{"compound": "Au2In2Sb", "space_group": "P-3m1, no. 164", "method": "hybrid DFT (HSE06)", "remark": "doubtful", "DOS near EF (about ±0.2 eV) [states/eV per atom]": 0.327}
{"compound": "PbGeTe6", "space_group": "P4/mmm, no. 123", "system": "+2.4% equibiaxial strain in (110), other strain components zero", "method": "DFT (PBEsol)", "DOS near EF (about ±0.2 eV) [states/eV per atom]": 0.410, "mean in-plane normal stress in the tension-positive convention [GPa]": 2.392}
{"compound": "PdCuSn6", "space_group": "R-3", "system": "on the lattice of PdAuSn6", "method": "HSE12", "remark": "doubtful", "DOS near EF (about ±0.2 eV) [states/eV per atom]": 0.361}
{"compound": "InAl2NSb2", "space_group": "Cm, no. 8", "system": "in the unit cell of InGa2NSb2", "method": "MS-PBEl", "DOS near EF (about ±0.2 eV) [states/eV per atom]": 0.163}
{"compound": "LaYRe2CSi2", "space_group": "Cm, no. 8", "method": "DFT (r2SCAN)", "DOS near EF (about ±0.2 eV) [states/eV per atom]": 0.508}
{"compound": "Hf2Ta3Bi4", "space_group": "Cm", "system": "on the lattice of Hf2Ta3Sb4", "method": "r²SCAN-L", "DOS near EF (about ±0.2 eV) [states/eV per atom]": 0.580}
{"compound": "beta-MoNi4", "system": "ε_biax = +2% in the (110) plane", "method": "WC", "DOS near EF (about ±0.2 eV) [states/eV per atom]": 1.078}
{"compound": "Hf2BiSb3", "space_group": "Fmm2", "method": "DFT (r2SCAN)", "DOS near EF (about ±0.2 eV) [states/eV per atom]": 0.233}
{"compound": "Ni2W2Si3Ge", "space_group": "P4mm, no. 99", "system": "+3% shear, axes [100] and [001]", "method": "optB88-vdW", "DOS near EF (about ±0.2 eV) [states/eV per atom]": 0.748}
{"compound": "EuB6", "space_group": "Pm-3m", "method": "DFT (PBEsol)", "DOS near EF (about ±0.2 eV) [states/eV per atom]": 0.855, "spin polarization near the Fermi level [%]": 94.24, "VRH shear modulus G [GPa]": 106.2, "modulus of elasticity (Hill average) [GPa]": 260.9, "elastic stiffness coefficient c11 [GPa]": 455.6, "elastic stiffness coefficient c12 [GPa]": 12.61, "lab value": "C11 = 415 GPa (single crystal, 200 K, ultrasonic), C12 = 42 GPa (single crystal, 200 K, ultrasonic)"}
{"compound": "Li4Ag", "space_group": "I4/m, no. 87", "method": "DFT (PBEsol)", "DOS near EF (about ±0.2 eV) [states/eV per atom]": 0.395}
{"compound": "MgZnSn", "space_group": "P6_3/mmc, no. 194", "method": "HSEsol", "DOS near EF (about ±0.2 eV) [states/eV per atom]": 0.364}
{"compound": "Ca6Zn2N", "space_group": "Fm-3m, no. 225", "method": "r²SCAN+rVV10", "remark": "doubtful", "DOS near EF (about ±0.2 eV) [states/eV per atom]": 0.751}
{"compound": "HfCo2NiSi5", "space_group": "P3m1", "system": "-1.6% uniaxial strain along [0001]", "method": "SOGGA", "DOS near EF (about ±0.2 eV) [states/eV per atom]": 0.398, "E_strained − E_unstrained [meV atom⁻¹]": 1.674, "longitudinal stress in uniaxial tension (+) or compression (−) [GPa]": -2.183}
{"compound": "Al5N3P2", "space_group": "I4/mmm, no. 139", "method": "r²SCAN+D4", "DOS near EF (about ±0.2 eV) [states/eV per atom]": 0.144}
{"compound": "IrNi3Ge2Si2", "space_group": "Amm2", "method": "rMS-RPBEl", "DOS near EF (about ±0.2 eV) [states/eV per atom]": 0.184}